Computed values

Calculations on a MgZnO2(110) slab [Pna2_1] (top layer ZnO, then ZnO and, on the other side, top layer ZnO, then MgO) with r2SCAN yield a mean surface energy of 1.31 J/m², a filled surface states above valence top of 0.33 eV and a mean tensile surface stress averaged over directions of -0.8 N/m.
With r2SCAN+rVV10, we obtain for a Pr4Bi3(110) slab [I-43d] (top layer Bi, then Pr and, on the other side, top layer Pr, then Bi) a mean surface energy of 1.00 J/m² and a mean tensile surface stress averaged over directions of 0.4 N/m.
With r2SCAN, we obtain for the (11-1) surface of Ba2LaRuO6 [C2/m] (ending in O over 2 Ba and, on the other side, ending in O over LaRuO2) a mean surface energy of 0.92 J/m², a filled surface states above valence top of 0.26 eV and a mean tensile surface stress averaged over directions of 1.0 N/m.
With r2SCAN+rVV10, we obtain for a Mg3BiSb(01-11) slab [P3m1] (top layer Bi, then Mg and, on the other side, top layer Sb, then Mg) a mean surface energy of 0.64 J/m² and a mean tensile surface stress averaged over directions of -0.1 N/m.
With r2SCAN, we obtain for an Y11Nb3O24(2-11) slab [P1] (top layer 2 O, then 6 O and, on the other side, top layer O, then 2 O, O and 2 O) a mean surface energy of 1.08 J/m² and a mean tensile surface stress averaged over directions of 2.2 N/m.
Calculations on an orthorhombic cobalt diselenide(110) slab (top layer Se, then Se and, on the other side, top layer Se, then 2 Co) with r2SCAN yield a mean surface energy of 0.61 J/m² and a mean tensile surface stress averaged over directions of 2.6 N/m.
Calculations on a CuHg2InSe4(100) slab [Cm] (top layer 1.5 Hg (out of 2 Hg), then Se and, on the other side, top layer 0.5 Hg (out of 2 Hg), then 2 Se) with r2SCAN+rVV10 yield a mean surface energy of 0.53 J/m² and a mean tensile surface stress averaged over directions of 0.8 N/m.
Calculations on a cubic rubidium nickel trifluoride(210) slab [Pm-3m] (top layer 0.5 F (out of NiF2), then RbF0.5 (out of RbF) and NiF2 and, on the other side, top layer 0.5 F (out of RbF), then NiF1.5 (out of NiF2) and RbF) with r2SCAN+U yield a mean surface energy of 0.81 J/m², a filled surface states above valence top of 1.09 eV, an empty surface states below conduction bottom of 1.23 eV and a mean tensile surface stress averaged over directions of 0.0 N/m.